## Cs₂In₂O₃ in R32, no. 155
r2SCAN results
electronic permittivity by r2SCAN: 4.62

## AgVO₃ in Fmmm, no. 69
HSE06 with spin-orbit coupling where it matters, at 300 K results
density-of-states mass of the holes in HSE06: 1.86 mₑ

## ZnHf₄Se₈ in Pmma, no. 51
r2SCAN+rVV10 results
formation energy: -1.38 eV/atom

## CsPbF₃(001) slab in Amm2, no. 38
r2SCAN+rVV10 results
surface energy: 0.23 J/m2

## BiAsO₃ in Pnn2, no. 34
DD-RSH-CAM with spin-orbit coupling results
calculated excess of the least direct gap over the band gap by DD-RSH-CAM: 0.07 eV

## Cs₂NiTe₂ in C2, no. 5
HSE06 results
calculated band gap: 1.67 eV

## ordered Ga₀.₇₅Al₁.₂₅O₃ in Pm, no. 6, temperature: 300
r2SCAN results
lattice thermal conductivity along c at 300 K by the Boltzmann equation in r2SCAN: 18.48 W/(m K)

## Ba₃Nb₆Si₄O₂₆ in P31m, no. 157
r2SCAN results
net magnetic moment: 0.00 μB/atom